Computed values

We ran r2SCAN on a freestanding [111]-oriented nanowire, 1.22 nm in diameter, of cubic iridium in Fm3̄m, cubic (55 atoms per repeat) and found that its fraction of bulk bonds broken in the ideal cut (bond cutoff 3.27 Å) is 22 % and its share of atoms with fewer nearest neighbours than in the bulk (ideal cut) is 65 %.